gallium osmium oxide Ga$_{2}$OsO$_{6}$ (P4$_{2}$/mnm); HSE06; calculated E$_{g}$^dir 1.44 eV; calculated band gap with SOC 1.19 eV; calculated E$_{g}$^dir (with SOC) 1.57 eV
C$_{26}$H$_{36}$N$_{2}$O$_{6}$P$_{2}$ (P$\bar{1}$); r2SCAN+rVV10; calculated E$_{g}$^dir 4.58 eV